Compound, Symmetry, Theory, Mean atomic volume [Å³/atom]
Sn2SSeTe2, C2, vdW-DF3-opt1, 30.2
cubic NaCaAs, "F-43m, #216", MS0, 27.7